First-principles data

[HISS] rhombohedral NiAuSn6 [R-3]: density of states within about 0.2 eV of the Fermi level = 0.277 states/eV per atom
[HSEsol] Mg5Sn3 [P4/mmm]: density of states within about 0.2 eV of the Fermi level = 0.351 states/eV per atom
[PBEsol] MnRu3Ga4 [P4/mmm]: density of states within about 0.2 eV of the Fermi level = 0.705 states/eV per atom, spin polarisation near the Fermi level = -5.32 %, shear modulus (Hill average) = 85.35 GPa, Young's modulus (Hill average) = 222.8 GPa, elastic constant C11 = 266.8 GPa, elastic constant C12 = 135.7 GPa
[LDA] rhombohedral CrCoF6 [R-3]: density of states within about 0.2 eV of the Fermi level = 0.807 states/eV per atom, spin polarisation near the Fermi level = -100 %, largest spin moment on one atom = 2.828 μB